Calculated properties

formula; space group; system; method; remark; substitution energy E_sub [eV]
InGa3As4; Pm; Te substituting for As (site 3 of 4), 1 in 16; hybrid DFT (HSE06); doubtful; 1.11
RbScTl2I6; #146; Pb_Tl (site 1 of 2), 1 out of 6; DFT-PBEsol; -; 1.19
LaRhSi; P213; Ga substituting for Si, 1 in 8; DFT-PBEsol; -; 0.95
MgYPt2P2; P63/mmc; Lu substituting for Y, 1 in 6; r2SCAN+SOC; -; 0.40
In6Ga2As5Sb3; #6; Sn_As (site 3 of 5), 1 out of 10; OFR2; doubtful: it includes the strain energy of another functional's geometry; 0.96
InGaPAs; #17; Sb_As, 1 out of 8; vdW-DF2; -; 0.49
Pt4S4Se3Te; #6; Sb_S (site 3 of 4), 1 out of 8; rVV10; -; 0.37
rhombohedral beta-CuCNS; -; Fe_Cu, 1 out of 8; DFT-PBEsol; -; 0.93